amorphous In-Zn-O with In:Zn = 5:1, In atom (neighbours O at 2.05, 2.07, 2.16, 2.17 and 2.22 Å; nearest metal Zn at 2.91 Å; 4.12 Å from the defect) at interstitial H (charge 0; as H on metal; nearest metals Zn at 1.7 Å, In at 2.1 Å, In at 3.0 Å, In at 3.1 Å and In at 3.2 Å) by HSE06 on r2SCAN geometries (remark: a learned potential made the glass; the structure isn't a minimum in HSE06; this form is never the stable one in HSE06) -> local s spin magnetization inside the PAW sphere -0.001 electrons, on-site p spin magnetisation within the PAW radius 0.000 electrons, on-site d spin population (PAW sphere) 0.000 electrons
IGZO (ZnInGaO₄) (R3m, No. 160), Mg at the Ga position by DFT-HSE06 -> shortest Mg–O separation, defect charge +1 1.89 Å, magnitude of the Mg displacement from its lattice site for defect charge +1 0.33 Å, shortest Mg–O separation, defect charge 0 1.90 Å, magnitude of the Mg displacement from its lattice site for defect charge 0 0.24 Å, shortest Mg–O separation, defect charge -1 1.99 Å, magnitude of the Mg displacement from its lattice site for defect charge -1 0.01 Å
the gas-phase dissociative electron attachment e⁻ + Mo(NtBu)2F2 → Mo(NtBu)F2⁻ + NtBu by PBE0-D3(BJ)//ωB97X-D3(BJ) (remark: not checked against measurements) -> thermochemical threshold at 0 K 3.34 eV
conversion of surface-bound cyclo[CH(O)CHCHCHCHCH] to cyclo[CCHCH(O)CHCHCH] by O adatoms, with OH* as co-product, on Mo(321) by harmonic transition-state theory on rev-vdW-DF2 (remark: this method missed its lab check on barriers) -> 200 °C forward rate constant per site at unit coverages, log10(k/s⁻¹) -1.6, 300 °C forward rate constant per site at unit coverages, log10(k/s⁻¹) 1.0, 400 °C forward rate constant per site at unit coverages, log10(k/s⁻¹) 2.8, log₁₀(k_−1/s⁻¹), reverse step, per site with θ = 1 for each reacting adsorbate, T = 300 °C 6.6
α-quartz silicon(IV) oxide, N at the O position next to a Cu interstitial, charge +2, spin 1, about C1 symmetry, nucleus: Cu with 1 N at 1.85 Å and 2 O at 1.91 to 2.21 Å, part of the defect, 1.85 Å from the atom with the most spin by DFT-HSE06 (remark: transition-metal guests' couplings missed their lab check; much of the isotropic part may be the PAW potential's error; the orbital term is left out, and may be large) -> ⁶³Cu principal hyperfine coupling constant (smallest in magnitude) 31.7 MHz, ⁶³Cu principal hyperfine coupling constant (intermediate in magnitude) 179 MHz, ⁶³Cu principal hyperfine coupling constant (largest in magnitude) 525 MHz, A_iso^core(⁶³Cu) -105 MHz
an O vacancy near the interface of amorphous HfO2 on amorphous In3GaZn2O8, 1.7 Å into the amorphous In3GaZn2O8 from interface 1, at a site bonded to 1 Ga + 2 In + 1 Zn, Fermi level at the VBM of amorphous In3GaZn2O8, against O2 molecules by DFT-r2SCAN (remark: one site in one model; a nearby site is lower; a lower state of another sort isn't counted; a lower structure may be missing; not checked against measurements) -> formation energy of the +2 charge state 2.29 eV
beta-trisilicon tetranitride (P6₃/m, No. 176), Zn at the Si position, total magnetic moment 1 μB for q = +1 and 2 μB for q = 0 by DFT-HSE06 (remark: the spin is unsure) -> (+1/0) charge transition level above the VBM 0.04 eV, (+1/0) charge transition level below the CBM 5.72 eV
InMe3 adsorbed on Si(111), with one Cl on each top Si atom, coverage 0.87 per nm², intact by r2SCAN+rVV10 (remark: at best metastable, as a reacted form is lower in r2SCAN+rVV10) -> net charge of the adsorbed species by Bader partitioning 0.02 e, ΔE_vac on adsorption 0.07 eV